Calculated properties

Formula	Symmetry	Case	Method	Remark	Result
InBi2Sb3Te9	P3m1, No. 156	Pb incorporated on the Bi sublattice (site 1 of 2), 1-in-6 replacement	r²SCAN+D3(BJ)	-	substitution energy E_sub 0.04 eV
Pd2HfSr	P4/mmm, No. 123	neutral Sr on the Pd site, relative to the pure elements, supercell of 32 atoms	r2SCAN	-	defect formation enthalpy ΔH_f 3.70 eV
MgCd5Te6	P2	In substituting for Cd (site 3 of 3), 1 in 10	DD-RSH-CAM	doubtful	net spin magnetic moment per cell 1 μ_B
CoCl3	-	atomically thin sheet	HSE06	-	ionization energy 8.36 eV
Ni5Rh4	I4/mmm, No. 139	(100)-oriented surface, 3.9 Å thin film	SevenNet-0 (machine-learned potential)	-	surface energy 2.35 J/m2
TiHf6N7	R-3, No. 148	neutral N self-interstitial, simulation box of 28 atoms	r²SCAN+SOC	-	average DOS within approximately ±0.4 eV of the Fermi level 0.277 states/eV per atom
CuSr2O2Br	R-3m, No. 166	-	HSEsol	-	calculated maximum gap around the Fermi energy 4.114 eV; calculated HOMO-LUMO gap 4.114 eV
Sc4InTl3O8	Pm, No. 6	-	HSE06	-	calculated electronic band gap 2.53 eV